| Crystal | Case | Theory | Remark | Result |
|---|---|---|---|---|
| dimerized Si(100) (2×1) with a monolayer of Cl, one on each dimer atom | surface Cl atom (bonded to Si of the adsorbate; 3.6 Å above the adsorbate-free surface's top heavy atom) beside reacted Si2H6 (split into ClH3Si (with Cl from the slab, with no bond to the surface) and SiH3 (on Si)), surface concentration Γ = 0.85 nm⁻² | r2SCAN ΔSCF on r2SCAN+rVV10 geometries | its lab check passed, but had no case like this; other products may be lower | Cl 2p3/2 core-level binding energy (CLBE, from the surface's pre-adsorption vacuum level, aligned to one measured peak) 205.18 eV |
| CH2C(CH)OH adsorbed on Cu(111) | - | optB88-vdW//rev-vdW-DF2 | the same calculation in rev-vdW-DF2 missed its lab check | ΔE_f (vs. CH4(g), H2O(g), H2(g)) 4.28 eV |
| one helium atom on suspended defect-free monolayer 1H-TaS2 | - | RPBE-D3(0) on rev-vdW-DF2 geometries | r2SCAN+rVV10 missed its lab check on the few such cases measured | adsorption energy E_ads in the physisorbed state (negative when bound) -0.030 eV; energy in the potential well inside the pore with respect to the isolated gas species 2.59 eV |
| monolayer MoS2 with 1.4 × 10¹⁴ cm⁻² of adsorbed hydrogen | surface area of 1.40 nm² per cell | r2SCAN+rVV10 | from a provisional projection | mean H-S ICOHP for added hydrogen bonded to 1 S -6.06 eV; avg. H-S bond order from ICOBI, added H on 1 S 0.75 |
| OH-terminated amorphous SiO2 (4.1 OH nm⁻²) | 3-hexyne adsorbed, A = 1.45 nm² per cell | rev-vdW-DF2//r2SCAN+rVV10 | not checked against measurements; one patch of a glass that a learned potential made; the slab has a lower form | non-dissociative adsorption energy (negative if bound) -0.83 eV |
| CCHCHC* dissociation to CCHCC* + H* at the (110) surface of tungsten | - | optB88-vdW//rev-vdW-DF2 | not checked against measurements | ΔE_r (each adsorbed species calculated separately) 0.05 eV |
| a free-standing (100) film of 5 cation layers cut from tetragonal (P42/nmc) Hf0.5Zr0.5O2 | indexed on a 3.6 × 3.6 × 5.2 Å cell, Hf and Zr in alternate planes, bare | HSE06 on r2SCAN+rVV10 geometries | not checked against measurements | surface energy (mean of both faces) 1.55 J/m2; relative energy ΔE referenced to monoclinic P21/c bulk 842.2 meV per cation; relative energy of the parent bulk polymorph, referenced to bulk monoclinic P21/c 124.3 meV per cation; magnitude of the vacuum-level offset between the two faces 0.00 eV |
| bare NiAl (110) substrate | O atom (bonded to 2 Al and Ni of the surface; one of 2 alike) of reacted O2 (split into 2 × O (on Al and Ni)), surface concentration Γ = 1.08 nm⁻² | PBEsol ΔSCF on r2SCAN+rVV10 geometries | not checked against measurements; other products may be lower | oxygen 1s core-electron binding energy shift (ΔCEBE) from O bonded to 2 H in gaseous H2O, after addition of the work function of the surface without adsorbate -5.16 eV |